Computed values

Compound & Symmetry & Case & Method & Remark & Result \\
\hline
additional nickel atom in the amorphous La2Hf2O7 matrix & - & defect charge +1, E_F at mid-gap, mean over cells (lowest-energy site in each) & r2SCAN+rVV10 on r2SCAN geometries & not checked against measurements; a learned potential made the glass & dissolution energy relative to bulk Ni 0.88 eV; E_sol (ref. free Ni atom) -3.96 eV \\
reactant complex of the gas-phase ligand exchange Ni(tmeda)Cl2 + SiH(CH3)3 → NiH(tmeda)Cl + SiCl(CH3)3 & - & triplet; tmeda: tetramethylethylenediamine & ωB97X-D3(BJ) & - & Si-Cl bond distance (bond that forms during the reaction) 3.55 Å; Mayer bond order (MBO) of the Si–Cl bond created during the reaction 0.02 \\
zinc blende GaN with Sr on 12.5% of the cation sites and Ge on 12.5% of the cation sites & - & stress-free, one quasi-random Ga36Sr6Ge6N48 cell & r2SCAN & not checked against measurements & E − E_wz 6.2 meV per formula unit \\
tetragonal ordered AlSb0.5As0.5 & P-4m2, tetragonal & K-on-Al substitution (K_Al), atomically ordered alloy & HSE06 & a charge may not be stable & zero-phonon line for electron capture in charge state 0 0.78 eV; structural relaxation energy after a defect of charge 0 captures an electron 0.16 eV; mean phonon energy ħω for electron capture at q = 0 27 meV; classical barrier for electron capture by multiphonon emission at a center of charge 0 0.62 eV; vertical emission energy for radiative electron capture by the 0 state 0.63 eV; PL FWHM (300 K, electron capture, initial charge 0) 0.22 eV \\